Computed values

| compound | symmetry | method | remark | ω_max(Γ) [cm⁻¹] |
|---|---|---|---|---|
| In2GaSb3 | #44 | PBEsol | without LO-TO splitting | 204 |